First-principles data

DFT-PBEsol run on polar orthorhombic Hf₀.₅Zr₀.₅O₂ (space group Pca2_1) with 6.25% of the cations replaced by Ge and 6.25% by Ti, unstressed, one Hf₁₄Zr₁₄Ge₂Ti₂O₆₄ special quasi-random structure, single-domain, long axis labelled 1, positive 3 along the polarization relative to the fluorite parent phase (remark: not checked against measurements; functionals disagree widely) finished: piezoelectric modulus e33 = -1.98 C/m2
rev-vdW-DF2//r2SCAN+rVV10 run on C₂H₆ on a Ge(100)-(2×1) slab whose dimer atoms each carry one H, adsorbed as the whole molecule, 0.78 per square nanometre (remark: not checked against measurements) finished: binding energy to the surface (negative if bound) = -0.17 eV
r2SCAN ΔSCF on r2SCAN+rVV10 geometries run on amorphous Si₃N₄ (NH₂: 4.3 nm⁻², NH: 4.3 nm⁻²), O atom (bonded to O, and to N of the surface) of intact adsorbed O3, θ = 0.86 nm⁻² (remark: not checked against measurements; one small patch, and a learned potential made the glass; the surface is metastable, as it has a lower form; at best metastable, as a reacted form is lower) finished: initial-state contribution to the O 1s core-level shift relative to O bonded to O in gas-phase O₃ = -1.33 eV
DFT-HSE06 run on cubic yttrium sesquioxide [No. 206], missing O atom next to a Si dopant on an Y site, lowest-energy structure taken separately for each charge (remark: not checked against measurements) finished: lowest (most negative or least positive) strain derivative of the formation energy among defect orientations, (001) biaxial tension, charge state +3, Fermi level at the valence band maximum = 66 meV/%, biaxial strain coefficient of the defect formation energy ((001) plane, tensile positive), highest value over all orientations, charge state +3, Fermi energy at the valence-band edge = 94 meV/%, dE_f/dε for uniaxial stress ∥ [110] (ε > 0 in tension, q = +3, E_F = E_VBM, min. over orientations) = -25 meV/%, max. dE_f/dε over orientations (uniaxial stress ∥ [110], tensile ε > 0, q = +3, E_F = E_VBM) = 100 meV/%